Within r²SCAN molecular dynamics, the N PKA in Si3N4 (β-Si3N4 structure, on a threefold axis, bonded to 3 Si, 182-atom cell at 0 K, kicked along [-0.01 0.26 -0.26 -1], 64° from pointing at a bonded neighbour, on a line that passes 1.5 Å from the N atom 2.4 Å ahead, one trajectory after a recoil of 17.2 eV) is found to have a PKA displacement magnitude Δr(t = 2.97 fs) of 0.45 Å, a PKA displacement magnitude Δr(t = 3.74 fs) of 0.56 Å, a PKA displacement magnitude Δr(t = 5.36 fs) of 0.78 Å, a PKA displacement magnitude Δr(t = 8.02 fs) of 1.11 Å, a PKA displacement magnitude Δr(t = 12.28 fs) of 1.54 Å and a PKA displacement magnitude Δr(t = 18.43 fs) of 1.96 Å.

The Si PKA in cubic Si (No. 227) (bonded to 4 Si, 144-atom cell at 0 K, kicked along [-0.04 -0.73 1], 35° from pointing at a bonded neighbour, on a line that passes 0.6 Å from the Si atom 3.8 Å ahead, one trajectory after a recoil of 27.1 eV) was studied in r²SCAN molecular dynamics, where its PKA displacement magnitude Δr(t = 3.32 fs) equals 0.45 Å, its PKA displacement magnitude Δr(t = 5.03 fs) equals 0.67 Å, its PKA displacement magnitude Δr(t = 7.76 fs) equals 1.00 Å, its PKA displacement magnitude Δr(t = 10.77 fs) equals 1.33 Å, its PKA displacement magnitude Δr(t = 16.13 fs) equals 1.86 Å and its PKA displacement magnitude Δr(t = 24.42 fs) equals 2.57 Å.

The Al PKA in Al2O3 (corundum structure, bonded to 6 O, 190-atom cell at 0 K, kicked along [1 -0.1 -0.9 0.02], 42° from pointing at a bonded neighbour, on a line that passes 0.5 Å from the Al atom 2.8 Å ahead, one trajectory after a recoil of 88.7 eV) was studied in r²SCAN molecular dynamics, where its PKA displacement magnitude Δr(t = 3.13 fs) equals 0.78 Å, its PKA displacement magnitude Δr(t = 4.98 fs) equals 1.20 Å, its PKA displacement magnitude Δr(t = 7.49 fs) equals 1.71 Å, its PKA displacement magnitude Δr(t = 11.15 fs) equals 2.23 Å, its PKA displacement magnitude Δr(t = 16.17 fs) equals 2.57 Å and its PKA displacement magnitude Δr(t = 24.49 fs) equals 2.70 Å.

Within r²SCAN molecular dynamics, the Si PKA in hexagonal SiC (No. 186) (4H polytype, on one of the polytype's inequivalent sites, bonded to 4 C, 192-atom cell at 0 K, kicked along [-0.2 -0.8 1 0.35], 54° from pointing at a bonded neighbour, on a line that passes 0.7 Å from the Si atom 4.3 Å ahead, one trajectory after a recoil of 67.5 eV) is found to have a PKA displacement magnitude Δr(t = 36.25 fs) of 3.40 Å, a PKA displacement magnitude Δr(t = 55.51 fs) of 3.43 Å, a PKA displacement magnitude Δr(t = 82.53 fs) of 4.07 Å, a PKA displacement magnitude Δr(t = 123.26 fs) of 4.40 Å, a PKA displacement magnitude Δr(t = 184.46 fs) of 3.57 Å and a PKA displacement magnitude Δr(t = 276.29 fs) of 4.15 Å.

A recoiling N atom in AlN (P63mc) (wurtzite structure, bonded to 4 Al, 192-atom cell at 0 K, kicked about 3° off [000-1], 3° from pointing at a bonded neighbour, on a line that passes 0.1 Å from the Al atom 1.9 Å ahead, one trajectory after a recoil of 117 eV) was studied in r²SCAN molecular dynamics, where its PKA displacement magnitude Δr(t = 2.25 fs) equals 0.87 Å, its PKA displacement magnitude Δr(t = 3.47 fs) equals 1.21 Å, its PKA displacement magnitude Δr(t = 5.23 fs) equals 1.28 Å, its PKA displacement magnitude Δr(t = 7.95 fs) equals 1.03 Å, its PKA displacement magnitude Δr(t = 11.56 fs) equals 0.79 Å and its PKA displacement magnitude Δr(t = 17.52 fs) equals 0.67 Å.